Calculated properties

Within r2SCAN+rVV10 with HSE06 band edges, KLaTe2 (0001) with a SrIn2P2 (0001) overlayer is found to have a barrier height for holes going from SrIn2P2 to KLaTe2 of -0.39 eV and a barrier height for electrons going from KLaTe2 to SrIn2P2 of -1.34 eV.
Within r2SCAN+rVV10, Cmcm VB(010) on Pnma LaYO3(001) is found to have a minimum interfacial distance of 1.84 angstrom.
the crystalline Cr/ZrO2 interface, with 7 O/nm² at the interface was studied in r²SCAN (remark: a learned potential made the glass), where its electrode work function (WF) after interface cleavage equals 5.597 eV and its unrelaxed work of adhesion equals 2.221 J/m².
Within r2SCAN with HSE06 band edges, V on H-terminated diamond(001) (remark: this method failed its lab check) is found to have a barrier height Φ_Bn of 4.91 eV and a barrier height Φ_Bp of 0.39 eV.
Within r2SCAN+rVV10, Fm-3m Ag(111) on Fddd TiSi2(010) is found to have a work per unit area to separate the interface into two free surfaces of 2.27 J/m², a minimum interfacial distance of 2.51 angstrom and a contact potential of 0.05 eV.
a ZrSi (010)/LaCuOS (101) junction was studied in r2SCAN+rVV10, where its minimum interfacial distance equals 1.77 angstrom and its interface dipole equals 0.89 eV.
Within r2SCAN+rVV10 with HSE06 band edges, the interface between In (101) and rutile-structured TiO2 (101) is found to have a barrier height Φ_Bn of 0.33 eV.
Within r2SCAN with HSE06 band edges, the Ta/InGaP2 (001) metal-semiconductor junction (remark: this method failed a lab check: a barrier's change between two contacts on one III–V crystal; this method failed a lab check: a barrier's change between two nitrides or other such compounds on Si or Ge) is found to have a barrier height Φ_Bn of 0.91 eV and a barrier height Φ_Bp of 0.82 eV.
Within r2SCAN+rVV10, CdSiAs2 (110) with an AlAs (110) overlayer, lattice match 3 (remark: this method missed its lab check) is found to have a barrier height for holes going from AlAs to CdSiAs2 of -0.30 eV and a barrier height for electrons going from CdSiAs2 to AlAs of 0.26 eV.
NbB on In2AsP(001) was studied in r2SCAN with HSE06 band edges (remark: this method failed its lab check), where its barrier height Φ_Bn equals 0.01 eV and its barrier height Φ_Bp equals 0.74 eV.
BaGeO3 (001) with a PbZrO3 (011) overlayer was studied in r2SCAN+rVV10 with HSE06 band edges, where its barrier height for holes going from PbZrO3 to BaGeO3 equals 1.10 eV and its barrier height for electrons going from BaGeO3 to PbZrO3 equals -0.87 eV.
Within HSE06 with r2SCAN's spin-orbit shift, a Mo0.25W0.75S2/WTeSe heterobilayer is found to have a calculated band gap of WTeSe of 1.493 eV and a calculated band gap of Mo0.25W0.75S2 of 2.048 eV.
a TiSb2 (101)/CaMg2As2 (10-11) junction was studied in r2SCAN+rVV10, where its minimum interfacial distance equals 2.67 angstrom and its interface dipole equals 1.11 eV.
Cu2ZnSiS4 (010) with a Sr2NBr (10-14) overlayer was studied in r2SCAN+rVV10 with HSE06 band edges, where its barrier height for holes going from Sr2NBr to Cu2ZnSiS4 equals 0.68 eV and its barrier height for electrons going from Cu2ZnSiS4 to Sr2NBr equals 0.86 eV.
Within r2SCAN+rVV10 with HSE06 band edges, rhombohedral Al2O3 (01-12) with a NdAlO3 (0001) overlayer (remark: 4f levels left out) is found to have a barrier height for holes going from NdAlO3 to Al2O3 of -0.85 eV and a barrier height for electrons going from Al2O3 to NdAlO3 of -3.37 eV.
the interface between Au (001) and NaCl (110) was studied in r2SCAN+rVV10, where its interlayer distance at the interface equals 2.80 angstrom.
Within r2SCAN+rVV10, a ZrS3 (001)/AlF3 (01-12) junction is found to have a work per unit area to separate the interface into two free surfaces of 0.17 J/m², a minimum interfacial distance of 2.95 angstrom and an interface dipole of 0.05 eV.
Within a dielectric-dependent hybrid + spin-orbit coupling, β-In0.25Ga1.75O3/β-Al0.5In0.25Ga1.25O3 on β-Al0.5In0.25Ga1.25O3(010) is found to have a barrier height for electrons going from β-In0.25Ga1.75O3 to β-Al0.5In0.25Ga1.25O3 of 0.440 eV, a calculated band gap of β-In0.25Ga1.75O3 of 4.817 eV and a calculated band gap of β-Al0.5In0.25Ga1.25O3 of 5.135 eV.
the La/BP (001) metal-semiconductor junction was studied in r²SCAN, where its γ_int equals -1.56 J/m².
Within r²SCAN, the crystalline ScTaN2/HfO2 interface (remark: a learned potential made the glass; this method failed its lab check) is found to have an eWF of 3.429 eV.
Within r2SCAN+rVV10, Sr(111) on AlN(10−10) (wurtzite structure) is found to have an interlayer distance at the interface of 2.09 angstrom.
LaYO3 (001) with an As2Se3 (010) overlayer was studied in r2SCAN+rVV10 with HSE06 band edges, where its barrier height for holes going from As2Se3 to LaYO3 equals 1.09 eV and its barrier height for electrons going from LaYO3 to As2Se3 equals -3.30 eV.
Within r2SCAN+rVV10 with HSE06 band edges, the interface between Au (111) and Nb2O5 (111) is found to have a barrier height Φ_Bn of 0.93 eV.
P42/nmc HfO2(100) on F-43m ZnS(100) was studied in r2SCAN+rVV10 with HSE06 band edges, where its barrier height for holes going from HfO2 to ZnS equals -2.04 eV and its barrier height for electrons going from ZnS to HfO2 equals 0.86 eV.
LaZn on AlGaN2(000-1) was studied in r2SCAN with HSE06 band edges (remark: this method failed its lab check), where its barrier height Φ_Bn equals 2.27 eV and its barrier height Φ_Bp equals 1.91 eV.
TiO2 (100) (P4_2/mnm) with a La2Hf2O7 (110) overlayer was studied in r2SCAN+rVV10 with HSE06 band edges, where its barrier height for holes going from La2Hf2O7 to TiO2 equals -0.08 eV and its barrier height for electrons going from TiO2 to La2Hf2O7 equals 2.45 eV.
a Pd2Si (11-21)/CuAlTe2 (110) junction was studied in r2SCAN+rVV10, where its minimum interfacial distance equals 2.36 angstrom and its interface dipole equals 0.46 eV.
an Ag2GeS3 (100)/monoclinic HfO2 (11-1) junction was studied in r2SCAN+rVV10, where its work per unit area to separate the interface into two free surfaces equals 0.44 J/m², its minimum interfacial distance equals 2.34 angstrom and its interface dipole equals 0.36 eV.
a ZrH2 (101)/Y3GaO6 (110) junction was studied in r2SCAN+rVV10 (remark: this method failed a lab check: work of separation), where its work per unit area to separate the interface into two free surfaces equals 1.32 J/m².
TaON (100) with a Bi4Ge3O12 (100) overlayer was studied in r2SCAN+rVV10 with HSE06 band edges, where its barrier height for holes going from Bi4Ge3O12 to TaON equals -0.55 eV.
Within r2SCAN+rVV10 with HSE06 band edges, ZnAl2S4 (110) with a Ca3SnO (110) overlayer is found to have a barrier height for holes going from Ca3SnO to ZnAl2S4 of 2.70 eV and a barrier height for electrons going from ZnAl2S4 to Ca3SnO of -0.47 eV.
the Er3Si5/diamond (110) metal-semiconductor junction was studied in r²SCAN, where its γ_int equals 3.81 J/m².